DFT results

* TiMoN (F222): PBE lattice constant a 6.005 Å, lattice constant b 6.006 Å, lattice constant c 8.023 Å, density 7.246 g/cm³, mean distance to the nearest neighbour 2.083 Å
* Cd5Se4Te (I-4m2): r2SCAN hole mass (harmonic mean over directions) 0.230 m_e
* Cd4SSeTe2 (Pm), +1% uniaxial strain along [010]: Stillinger-Weber (force field) volume 30.1 Å³/atom
* Mo2CoS4 (C2/m), -2.25% biaxial strain in the (010) plane, other dimensions held: MACE-MPA-0 (machine-learned potential) energy relative to the unstrained cell 13.11 meV/atom, mean in-plane stress, positive in tension -6.498 GPa